- amorphous In-Ga-Zn oxide (In:Ga:Zn = 1:1:2), O atom (neighbours In at 2.07 Å (which has 3 O), In at 2.08 Å (6 O), In at 2.13 Å (6 O); 3.4 Å from the defect) at an O vacancy holding one H (charge 0; as H on metal; the missing O was bonded to 3 In and 1 Zn; nearest metals Zn at 1.9 Å, In at 2.2 Å, In at 2.8 Å, In at 3.4 Å and Zn at 3.8 Å): HSE06 on r2SCAN geometries (remark: a learned potential made the glass; this form is never the stable one in HSE06) s-projected atomic spin population (PAW sphere) 0.008 electrons, p-projected spin density integrated over the atomic PAW sphere 0.089 electrons
- non-crystalline In–Ga–Zn oxide with [In]:[Ga]:[Zn] = 1:4:1, Ga atom (neighbours O at 1.78, 1.81 and 1.87 Å; nearest metal Ga at 2.90 Å; 1.55 Å from the defect) at an O vacancy (charge +1; the missing O was bonded to 1 In and 2 Ga; nearest metals Ga at 1.5 Å, Ga at 1.8 Å, In at 2.2 Å, Ga at 3.4 Å and In at 3.4 Å): HSE06 on r2SCAN geometries (remark: a learned potential made the glass; this form is never the stable one in HSE06) s-projected atomic spin population (PAW sphere) 0.043 electrons, p-projected spin density integrated over the atomic PAW sphere 0.076 electrons, on-site d spin population (PAW sphere) 0.020 electrons
- amorphous-phase Ga2O3, Ga atom (neighbours O at 1.86, 1.87, 1.88 and 1.89 Å; nearest metal Ga at 3.12 Å; 2.38 Å from the defect) at interstitial H (charge 0; as unbonded H; nearest metals Ga at 2.4 Å, Ga at 2.7 Å, Ga at 2.8 Å, Ga at 2.9 Å and Ga at 3.0 Å): LAK on r2SCAN geometries (remark: a learned potential made the glass; this form is never the stable one in HSE06) s-projected atomic spin population (PAW sphere) -0.003 electrons, p-projected spin density integrated over the atomic PAW sphere -0.003 electrons, on-site d spin population (PAW sphere) 0.003 electrons
- amorphous In-Ga-Zn oxide (In:Ga:Zn = 1:3:6), Zn atom (neighbours O at 1.95, 1.96 and 2.20 Å; nearest metal Zn at 2.72 Å; 1.81 Å from the defect) with the most spin in its sphere at an O vacancy (charge +1; the missing O was bonded to 1 Ga and 3 Zn; nearest metals Zn at 1.8 Å, Zn at 2.1 Å, Zn at 2.3 Å, Ga at 2.7 Å and Zn at 2.9 Å): LAK on r2SCAN geometries (remark: a learned potential made the glass; this form is never the stable one in HSE06) s-projected atomic spin population (PAW sphere) 0.081 electrons, p-projected spin density integrated over the atomic PAW sphere 0.067 electrons, on-site d spin population (PAW sphere) 0.002 electrons